First-principles data

formula	space group	case	functional	remark	result
polar orthorhombic HfO₂	#29	S at the O position (S_O), site 4a at 0.13 0.43 0.36	DD-RSH-CAM	-	E(2+/4+) - E_VBM 1.92 eV; E_CBM - E(2+/4+) 5.26 eV; E(0/2+) - E_VBM 2.71 eV; E_CBM - E(0/2+) 4.48 eV
AgLa₂P₂O	#12	F at the O position (F_O)	r2SCAN with HSE06 band edges	further charges may be stable	E(0/1+) - E_VBM 0.57 eV; E_CBM - E(0/1+) 0.01 eV
quartz (SiO₂)	#154	K interstitial neighboring Hf at the Si position (Kᵢ–Hf_Si)	PBE0	the host may rearrange around Hf_Si–K_i(-1)	E(1-/1+) - E_VBM 6.74 eV
Sc(TeO3)F	Pnna	F on O's site, site 8e at 0.06 0.55 0.59	r2SCAN with HSE06 band edges	-	E(0/1+) - E_VBM 3.11 eV; E_CBM - E(0/1+) 1.48 eV; E(1-/0) - E_VBM 3.26 eV; E_CBM - E(1-/0) 1.34 eV
ZnTe	#216	Tb at the Zn position (Tb_Zn)	r2SCAN+rVV10 with HSE06 band edges	4f levels left out	E(1-/1+) - E_VBM 2.01 eV; E_CBM - E(1-/1+) 0.31 eV
La3InO6	Cmc21	N on O's site, site 4a at 0 0.47 0.73	r2SCAN with HSE06 band edges	further charges may be stable	E(1-/0) - E_VBM 2.11 eV; E_CBM - E(1-/0) 2.17 eV
SnHgCu₂Te₂Se₂	#5	Al at the Sn position (Al_Sn)	HSE	-	E(1-/0) - E_VBM 0.04 eV; E_CBM - E(1-/0) 0.33 eV
alpha-AgMgSb	-	Ag antisite on the Mg site (Ag_Mg)	r2SCAN with HSE06 band edges	-	E(1-/0) - E_VBM 0.00 eV; E_CBM - E(1-/0) 0.29 eV
α-Al₂O₃	#167	Si at the Al position neighboring La at the Al position (Si_Al–La_Al)	r²SCAN	some electrons of La_Al–Si_Al(-3) may be the host's own	E(3-/1-) - E_VBM 6.73 eV
β-Si3N4	P63/m	B on Si's site next to P on Si's site	PBE0	some electrons of B_Si–P_Si(-4) may be the host's own; B_Si–P_Si(-4) may not be converged	E(4-/2-) - E_VBM 6.00 eV
Be₂PN₃	#36	C at the N position (C_N), site 4a at 0 0.35 0.86	r2SCAN with HSE06 band edges	-	E(0/1+) - E_VBM 0.57 eV; E_CBM - E(0/1+) 5.75 eV; E(1-/0) - E_VBM 1.88 eV; E_CBM - E(1-/0) 4.45 eV
ZrSiO4	I41/amd	Cl on O's site	HSE	-	E(1-/1+) - E_VBM 5.03 eV; E_CBM - E(1-/1+) 1.42 eV
MgCdTe2	P-4m2	Cd vacancy	r2SCAN+rVV10 with HSE06 band edges	further charges may be stable	E(2-/1-) - E_VBM 1.14 eV; E_CBM - E(2-/1-) 1.23 eV
Ga₂ZnO₄ spinel	-	Zn antisite on the Ga site (Zn_Ga)	r2SCAN with HSE06 band edges	further charges may be stable	E(1-/0) - E_VBM 1.71 eV; E_CBM - E(1-/0) 2.69 eV
CuPt-ordered GaAlAs2	R3m	interstitial As	HSE	further charges may be stable	E(1+/3+) - E_VBM 0.09 eV; E_CBM - E(1+/3+) 1.63 eV; E(0/1+) - E_VBM 0.56 eV; E_CBM - E(0/1+) 1.15 eV; E(1-/0) - E_VBM 0.83 eV; E_CBM - E(1-/0) 0.88 eV
Mo₄Y₂O₁₅	#14	Co at the Mo position (Co_Mo), site 4e at 0.12 0.1 0.16	HSE	-	E(1+/2+) - E_VBM 1.19 eV; E_CBM - E(1+/2+) 3.61 eV; E(1-/1+) - E_VBM 2.02 eV; E_CBM - E(1-/1+) 2.78 eV; E(2-/1-) - E_VBM 2.73 eV; E_CBM - E(2-/1-) 2.07 eV
Cu₂AgPSe₄	#121	Ag self-interstitial (Agᵢ)	r2SCAN with HSE06 band edges	further charges may be stable	E(1-/1+) - E_VBM 1.22 eV; E_CBM - E(1-/1+) 0.03 eV
Sn₃Ba₄O₁₀	#139	Cl at the O position (Cl_O), site 4e at 0 0 0.21	HSE	-	E(0/1+) - E_VBM 3.11 eV; E_CBM - E(0/1+) 0.01 eV
ferroelectric orthorhombic ZrO₂	-	Fe at the Zr position (Fe_Zr)	r2SCAN with HSE06 band edges	-	E(0/1+) - E_VBM 1.27 eV; E_CBM - E(0/1+) 4.22 eV; E(1-/0) - E_VBM 1.40 eV; E_CBM - E(1-/0) 4.10 eV; E(2-/1-) - E_VBM 3.58 eV; E_CBM - E(2-/1-) 1.92 eV
Zn₂HgSe₃	#9	Se antisite on the Hg site (Se_Hg)	HSE	-	E(1+/2+) - E_VBM 0.11 eV; E_CBM - E(1+/2+) 1.32 eV; E(0/1+) - E_VBM 0.35 eV; E_CBM - E(0/1+) 1.09 eV
HfAs₂O₇	#14	vacancy on the O sublattice (V_O), site 4e at 0.46 0.07 0.36	r2SCAN with HSE06 band edges	further charges may be stable	E(0/2+) - E_VBM 2.08 eV; E_CBM - E(0/2+) 4.16 eV
Sn₃Ba₂O₈	#12	O self-interstitial (Oᵢ)	r2SCAN with HSE06 band edges	-	E(0/1+) - E_VBM 1.10 eV; E_CBM - E(0/1+) 2.76 eV; E(2-/0) - E_VBM 3.29 eV; E_CBM - E(2-/0) 0.58 eV
SrS2	I4/mcm	Se on S's site	r2SCAN with HSE06 band edges	-	E(1-/0) - E_VBM 1.96 eV; E_CBM - E(1-/0) 0.39 eV; E(2-/1-) - E_VBM 2.27 eV; E_CBM - E(2-/1-) 0.08 eV
AlLi₅O₄	#61	N at the O position (N_O), site 8c at 0.01 0.51 0.75	r2SCAN with HSE06 band edges	-	E(0/1+) - E_VBM 1.50 eV; E_CBM - E(0/1+) 5.12 eV; E(1-/0) - E_VBM 3.30 eV; E_CBM - E(1-/0) 3.33 eV